Computed values

According to DFT (r2SCAN), V_Ru at the (10-12) CTB (coherent twin boundary) in Ru [#194] (remark: not checked against measurements; the reference site may not be converged) has a segregation energy at the smaller site in the fault plane (negative = bound) of -1.126 eV.

According to HSE06 on r2SCAN geometries (VASP), one P atom replacing Si at a (6,2) stacking fault (double Shockley type) on the (0001) plane of SiC [#186] (4H stacking, Zhdanov indices ordered towards the Si face, total charge +1 e) (remark: not checked against measurements; uncertain by about 0.01 eV from the potential step across the fault) has an energy change on moving the guest from a bulk cubic site on its lower-energy side of the polar fault to the site nearest the fault plane (negative if bound) of 0.098 eV and an energy change on moving the guest from a bulk cubic site on its lower-energy side of the polar fault to the lowest-energy site near the fault (negative if bound) of 0.032 eV.

At the HSE06 on r2SCAN geometries (VASP) level, Tl on Si's site at the coherent twin boundary on (111) in Si [Fd-3m] (charge -1) (remark: not checked against measurements) shows a segregation energy at the site closest to the fault plane (negative = bound) of -0.084 eV.

According to DFT (r2SCAN), substitutional As on the Ir site at the maximum of the generalized stacking fault energy (GSFE) curve for 1/6[11-2] slip on the (111) plane in Ir [#225] (remark: not checked against measurements) has a segregation energy at the site closest to the fault plane (negative = bound) of -0.422 eV and a change in fault energy per 1% of sites, estimated for a dilute random solid solution of -26.2 mJ/m².

At the r2SCAN (VASP) level, Zr on Al's site at the coherent twin boundary on (111) in Al [Fm-3m] (remark: not checked against measurements; the reference site may not be converged) shows a segregation energy at the site closest to the fault plane (negative = bound) of -0.057 eV.

According to r2SCAN (VASP), Sn substituting for Ga at the (110) antiphase boundary in GaSb [#216] (net charge +1 e) (remark: not checked against measurements) has a segregation energy at the site closest to the fault plane (negative = bound) of -0.184 eV.

At the r2SCAN (VASP) level, Hf_Ge at the ESF on the (111) plane in Ge [#227] (net charge 0 e) (remark: not checked against measurements) shows a segregation energy at the site closest to the fault plane (negative = bound) of -0.097 eV, a segregation energy at the lowest-energy site near the fault (negative = bound) of -0.142 eV and a change in fault energy per 1% of sites, estimated for a dilute random solid solution of -9.0 mJ/m².

At the DFT (r2SCAN) level, vacancy on the Al sublattice at the (112) antiphase domain boundary of RuAl [#221] (1/2[11-1] translation, with the structure then moved off ideal parallel to the fault plane) (remark: not checked against measurements; this method probably overstates the magnetism) shows a segregation energy at the site closest to the fault plane (negative = bound) of -1.831 eV.

At the PBEsol on r2SCAN geometries level, arsenic on an oxygen site at an I1-type (0001) stacking fault in ZnO [#186] (net charge -1 e) (remark: not checked against measurements) shows a dopant segregation energy at the site closest to the fault plane, taken from the side of the polar fault with the lower dopant energy, negative values meaning segregation is favored of -0.039 eV.

At the rev-vdW-DF2 level, Mg in place of one Co atom 3.0 Å below the Co/Si-terminated CoSi(100) surface (remark: this method missed its lab check on pure metals) shows a segregation energy relative to the equivalent site 4.3 Å below the surface (negative if this site is favored) of -0.41 eV.

According to RPBE on r2SCAN geometries, substitutional Cr on the Cu site at the (111) intrinsic stacking fault in Cu [#225] (remark: not checked against measurements) has a segregation energy at the site closest to the fault plane (negative = bound) of -0.004 eV.

According to HSE06 on r2SCAN geometries, C on N's site at the inversion domain boundary of the type IDB* on (10-10) in AlN [P63mc] (charge -1) (remark: not checked against measurements) has a segregation energy at the site closest to the fault plane (negative = bound) of 0.074 eV and a segregation energy at the lowest-energy site near the fault (negative = bound) of -0.032 eV.

According to PBEsol on r2SCAN geometries, Sc on Re's site at the I2 stacking fault on (0001) in Re [P63/mmc] (remark: not checked against measurements) has a segregation energy at the site closest to the fault plane (negative = bound) of -0.627 eV.

According to r2SCAN (VASP), Si solute atom at an In lattice site, coherent TB on (111), in InP [#216] (rotational twin, charge state +1) (remark: not checked against measurements; uncertain by about 0.005 eV from the potential step across the fault) has a dopant segregation energy at the site closest to the fault plane, taken from the side of the polar fault with the lower dopant energy, negative values meaning segregation is favored of 0.037 eV and a minimum segregation energy over sites near the planar fault, for the side of the polar fault on which the defect has the lower energy, negative if bound to the fault of -0.010 eV.

At the RPBE on r2SCAN geometries level, substitutional S on the Mo site at the maximum of the generalized stacking fault energy (GSFE) curve for 1/2[11-1] slip on the (112) plane in Mo [#229] (remark: not checked against measurements) shows a segregation energy at the site closest to the fault plane (negative = bound) of -1.471 eV.

According to DFT (r2SCAN), Mg solute atom at an Ta lattice site, coherent TB on (112), in Ta [#229] (after in-plane rigid-body translation from the ideal configuration) (remark: not checked against measurements; the reference site may not be converged) has a segregation energy at the site closest to the fault plane (negative = bound) of -0.080 eV.

At the HSE06 on r2SCAN geometries level, Zr on B's site at the intrinsic stacking fault on (111) in BN [F-43m] (charge +1) (remark: not checked against measurements) shows a dopant segregation energy at the site closest to the fault plane, taken from the side of the polar fault with the lower dopant energy, negative values meaning segregation is favored of -0.738 eV.

According to DFT (r2SCAN), Co substituting for Ni at the (110) antiphase boundary in NiAl [#221] (1/2[1-11] translation, with the structure then moved off ideal parallel to the fault plane) (remark: not checked against measurements) has a segregation energy at the site closest to the fault plane (negative = bound) of 0.151 eV and a segregation energy at the lowest-energy site near the fault (negative = bound) of -0.014 eV.

According to r2SCAN (VASP), Be on Ga's site at the intrinsic stacking fault on (111) in GaAs [F-43m] (charge -1) (remark: not checked against measurements; uncertain by about 0.005 eV from the potential step across the fault) has a dopant segregation energy at the site closest to the fault plane, taken from the side of the polar fault with the lower dopant energy, negative values meaning segregation is favored of 0.043 eV and a minimum segregation energy over sites near the planar fault, for the side of the polar fault on which the defect has the lower energy, negative if bound to the fault of 0.017 eV.

According to PBEsol on r2SCAN geometries, substitutional Ru on the Sc site at a superlattice intrinsic stacking fault on the (111) plane in Al3Sc [#221] (displacement vector 1/3[-1-12]) (remark: not checked against measurements; the reference site may not be converged; a lower structure may be missing) has a segregation energy at the site closest to the fault plane (negative = bound) of -0.494 eV.